HSE06 predicts that an Au_Ge center in argutite (GeO2) (charge 0, spin 1/2, about C2h symmetry, nucleus: O with 2 Ge at 1.86 Å and 1 Au at 1.98 Å, 1.98 Å from the atom with the most spin, mean of 2 alike) has an isotropic ¹⁷O hyperfine coupling a of -41.5 MHz, an axial ¹⁷O hyperfine coupling b (A∥ = a + 2b) of -7.73 MHz, a quadrupole coupling eQVzz/h of ¹⁷O of 9.79 MHz, a field-gradient asymmetry η of 0.45, a net spin on the atom (in its Voronoi cell) of 0.043 electrons and a net s spin on the atom (in its PAW sphere) of 0.005 electrons.
PBEsol on HSE06 geometries gives Si_Y-Si_Y in cubic O3Y2 in Ia-3, #206 (charge +1, spin 1/2, on the Y site with 6 O at a mean 2.28 Å and the Y site with 6 O at a mean 2.28 Å, about C1 symmetry, nucleus: O with 4 Y at 2.24 to 2.29 Å, 4.23 Å from the atom with the most spin) (remark: this charge is never the stable one) an isotropic ¹⁷O hyperfine coupling a of -14.0 MHz, an axial ¹⁷O hyperfine coupling b (A∥ = a + 2b) of -2.66 MHz, a quadrupole coupling eQVzz/h of ¹⁷O of -1.02 MHz and a net spin on the atom (in its Voronoi cell) of 0.054 electrons.
r²SCAN on HSE06 geometries gives Nb_Hf-H_i in m-HfO2 (charge -1, spin 1/2, about C1 symmetry, nucleus: O with 2 Hf at 2.02 to 2.11 Å and 1 Nb at 2.08 Å, 2.08 Å from the atom with the most spin) (remark: in a test radical the isotropic part was over 25% off the all-electron value) an isotropic ¹⁷O hyperfine coupling a of -0.29 MHz and an axial ¹⁷O hyperfine coupling b (A∥ = a + 2b) of -3.52 MHz.
PBEsol on HSE06 geometries gives Al_Zr-Sc_Hf in ordered Hf0.5Zr0.5O2 in Pc, #7 (polar orthorhombic phase, Hf and Zr in alternate (001) planes, charge -1, spin 1/2, about C1 symmetry, nucleus: O with 1 Al at 1.94 Å, 1 Sc at 2.41 Å and 1 Zr at 2.41 Å, with the most spin) (remark: this charge is never the stable one) an isotropic ¹⁷O hyperfine coupling a of -28.7 MHz, an axial ¹⁷O hyperfine coupling b (A∥ = a + 2b) of -98.8 MHz, a quadrupole coupling eQVzz/h of ¹⁷O of -10.0 MHz and a net spin on the atom (in its Voronoi cell) of 0.669 electrons.
DD-PBE0 on HSE06 geometries predicts that Pd on Sn's site in rutile SnO2 in P42/mnm (charge +1, spin 1/2, about C2v symmetry, nucleus: O with 1 Pd at 1.95 Å and 2 Sn at 2.27 Å, with the most spin) has an isotropic ¹⁷O hyperfine coupling a of -56.2 MHz, an axial ¹⁷O hyperfine coupling b (A∥ = a + 2b) of -115 MHz, a quadrupole coupling eQVzz/h of ¹⁷O of -9.19 MHz and a net spin on the atom (in its Voronoi cell) of 0.773 electrons.
PBEsol on HSE06 geometries gives a Hg_Mg center in MgO in Fm-3m, #225 (charge +2, spin 1, about Oh symmetry, nucleus: O with 5 Mg at 2.13 to 2.16 Å and 1 Hg at 2.15 Å, 2.15 Å from the atom with the most spin, mean of 6 alike) an isotropic ¹⁷O hyperfine coupling a of -14.7 MHz, an axial ¹⁷O hyperfine coupling b (A∥ = a + 2b) of -17.5 MHz, a quadrupole coupling eQVzz/h of ¹⁷O of -6.38 MHz and a net spin on the atom (in its Voronoi cell) of 0.213 electrons.
r²SCAN on HSE06 geometries predicts that Ca_Al-Zr_Al in α-Al2O3 (charge -1, spin 1/2, about C3 symmetry, nucleus: O with 2 Al at 1.81 to 1.82 Å, 1 Zr at 2.14 Å and 1 Ca at 2.29 Å, 2.14 Å from the atom with the most spin, mean of 3 alike) (remark: in a test radical the isotropic part was over 25% off the all-electron value) has an isotropic ¹⁷O hyperfine coupling a of -4.86 MHz and an axial ¹⁷O hyperfine coupling b (A∥ = a + 2b) of -3.15 MHz.
DD-PBE0 on HSE06 geometries predicts that Ca_Zr-Cl_O in baddeleyite (O2Zr) (charge 0, spin 1/2, on the O site with 3 Zr at a mean 2.09 Å, about C1 symmetry, nucleus: O with 3 Zr at 2.06 to 2.18 Å, 2.44 Å from the atom with the most spin) (remark: this charge is never the stable one) has an isotropic ¹⁷O hyperfine coupling a of -22.2 MHz, an axial ¹⁷O hyperfine coupling b (A∥ = a + 2b) of -15.9 MHz and a net spin on the atom (in its Voronoi cell) of 0.092 electrons.
PBEsol on HSE06 geometries gives a Cd_Ti center in antiferrodistortive O3SrTi (charge -1, spin 1/2, about C1 symmetry, nucleus: O with 1 Ti at 1.91 Å, 1 Cd at 2.22 Å and 2 Sr at 2.45 to 2.51 Å, 2.24 Å from the atom with the most spin) (remark: this charge is never the stable one; some of the distortion may be the host's own) an isotropic ¹⁷O hyperfine coupling a of -23.3 MHz, an axial ¹⁷O hyperfine coupling b (A∥ = a + 2b) of -55.3 MHz, a quadrupole coupling eQVzz/h of ¹⁷O of -7.33 MHz and a net spin on the atom (in its Voronoi cell) of 0.354 electrons.
PBEsol on HSE06 geometries predicts that V_O-V_O in O4SiZr in I41/amd, #141 (charge +1, spin 1/2, about C2v symmetry, nucleus: O with 1 Si at 1.65 Å and 2 Zr at 2.15 to 2.29 Å, 1.65 Å from the atom with the most spin, mean of 2 alike) has an isotropic ¹⁷O hyperfine coupling a of 0.17 MHz, an axial ¹⁷O hyperfine coupling b (A∥ = a + 2b) of -4.43 MHz, a quadrupole coupling eQVzz/h of ¹⁷O of -2.26 MHz and a net spin on the atom (in its Voronoi cell) of 0.028 electrons.
r²SCAN on HSE06 geometries predicts that an Os_Ti center in rutile O2Ti (charge 0, spin 1, about D2h symmetry, nucleus: O with 1 Os at 1.95 Å and 2 Ti at 2.00 Å, 1.95 Å from the atom with the most spin, mean of 2 alike) (remark: in a test radical the isotropic part was over 25% off the all-electron value) has an isotropic ¹⁷O hyperfine coupling a of -5.46 MHz and an axial ¹⁷O hyperfine coupling b (A∥ = a + 2b) of 3.85 MHz.
r²SCAN on HSE06 geometries gives S_O-S_O in wurtzite OZn in P63mc, #186 (charge +1, spin 1/2, about Cs symmetry, nucleus: O with 4 Zn at 1.93 to 1.99 Å, 3.36 Å from the atom with the most spin, mean of 2 alike) (remark: this charge is never the stable one; in a test radical the isotropic part was over 25% off the all-electron value) an isotropic ¹⁷O hyperfine coupling a of -9.67 MHz and an axial ¹⁷O hyperfine coupling b (A∥ = a + 2b) of -7.44 MHz.
HSE06 predicts that S on O's site next to Zr on Si's site in α-quartz SiO2 in P3221 (charge -1, spin 1/2, about C1 symmetry, nucleus: O with 2 Si at 1.61 to 1.62 Å, 3.49 Å from the atom with the most spin) has an isotropic ¹⁷O hyperfine coupling a of -11.5 MHz, an axial ¹⁷O hyperfine coupling b (A∥ = a + 2b) of -0.83 MHz, a quadrupole coupling eQVzz/h of ¹⁷O of -5.50 MHz, a field-gradient asymmetry η of 0.22, a net spin on the atom (in its Voronoi cell) of 0.025 electrons and a net s spin on the atom (in its PAW sphere) of 0.001 electrons.
HSE06 predicts that B_Si-N_O in N2OSi2 in Cmc21, #36 (charge +1, spin 1/2, about C1 symmetry, nucleus: O with 2 Si at 1.60 to 1.64 Å, 4.02 Å from the atom with the most spin) has an isotropic ¹⁷O hyperfine coupling a of -0.61 MHz, an axial ¹⁷O hyperfine coupling b (A∥ = a + 2b) of -1.24 MHz, a quadrupole coupling eQVzz/h of ¹⁷O of -5.41 MHz, a field-gradient asymmetry η of 0.13, a net spin on the atom (in its Voronoi cell) of 0.006 electrons and a net p spin on the atom (in its PAW sphere) of 0.005 electrons.
PBEsol on HSE06 geometries gives P_Si-V_Hf in zircon-type HfO4Si (charge 0, spin 1/2, about C1 symmetry, nucleus: O with 1 Si at 1.70 Å and 1 Hf at 2.36 Å, with the most spin) (remark: this charge is never the stable one) an isotropic ¹⁷O hyperfine coupling a of -17.3 MHz, an axial ¹⁷O hyperfine coupling b (A∥ = a + 2b) of -92.7 MHz, a quadrupole coupling eQVzz/h of ¹⁷O of -9.61 MHz and a net spin on the atom (in its Voronoi cell) of 0.636 electrons.
HSE06 predicts that F_O-Li_Ga in monoclinic Ga2O3 (charge +1, spin 1, on the Ga site with 4 O at a mean 1.84 Å and the O site with 3 Ga at a mean 1.91 Å, about Cs symmetry, nucleus: O with 2 Ga at 1.89 to 2.01 Å and 1 Li at 1.93 Å, with the most spin, mean of 2 alike) has an isotropic ¹⁷O hyperfine coupling a of -30.4 MHz, an axial ¹⁷O hyperfine coupling b (A∥ = a + 2b) of -62.6 MHz, a quadrupole coupling eQVzz/h of ¹⁷O of -12.3 MHz, a field-gradient asymmetry η of 0.51, a net spin on the atom (in its Voronoi cell) of 0.819 electrons and a net s spin on the atom (in its PAW sphere) of 0.013 electrons.
PBEsol on HSE06 geometries predicts that Ge_La-V_La in hexagonal La2O3 (charge -1, spin 1/2, about C1 symmetry, nucleus: O with 1 Ge at 1.76 Å and 3 La at 2.56 to 2.95 Å, 2.66 Å from the atom with the most spin) (remark: this charge is never the stable one) has an isotropic ¹⁷O hyperfine coupling a of -12.9 MHz, an axial ¹⁷O hyperfine coupling b (A∥ = a + 2b) of -20.4 MHz, a quadrupole coupling eQVzz/h of ¹⁷O of -5.07 MHz and a net spin on the atom (in its Voronoi cell) of 0.132 electrons.
HSE06 predicts that Al_In-Al_In in cubic In2O3 (charge +1, spin 1/2, on the In site with 6 O at a mean 2.18 Å and the In site with 6 O at a mean 2.19 Å, about C1 symmetry, nucleus: O with 1 Al at 2.13 Å, 3 In at 2.17 to 2.22 Å and 1 O at 2.34 Å, 2.34 Å from the atom with the most spin) has an isotropic ¹⁷O hyperfine coupling a of -44.1 MHz, an axial ¹⁷O hyperfine coupling b (A∥ = a + 2b) of -37.8 MHz, a quadrupole coupling eQVzz/h of ¹⁷O of -3.97 MHz, a field-gradient asymmetry η of 0.21, a net spin on the atom (in its Voronoi cell) of 0.229 electrons and a net s spin on the atom (in its PAW sphere) of 0.007 electrons.
r²SCAN on HSE06 geometries predicts that Mg_Zn-W_In in GaInO4Zn in P2/m, #10 (Ga and Zn ordered in rows, charge +2, spin 1/2, on the In site with 6 O at a mean 2.19 Å, about C1 symmetry, nucleus: O with 1 W at 2.01 Å, 1 Zn at 2.06 Å and 2 In at 2.22 to 2.24 Å, 2.01 Å from the atom with the most spin, the higher in isotropic coupling's size of 2 such) (remark: sensitive to the k-mesh; in a test radical the isotropic part was over 25% off the all-electron value) has an isotropic ¹⁷O hyperfine coupling a of -10.5 MHz and an axial ¹⁷O hyperfine coupling b (A∥ = a + 2b) of -4.60 MHz.